Si: silicon with 1 P and 2 Sb added, and 4 Si removed, in charge state +2, structure 358f78 was studied in PBEsol, where its net change in energy since the start equals -0.34 eV.

Within PBEsol, HfO2: polar orthorhombic HfO2 with 1 C and 3 Si added, and 3 Hf removed, structure ec0b31 is found to have a net change in energy since the start of -0.22 eV.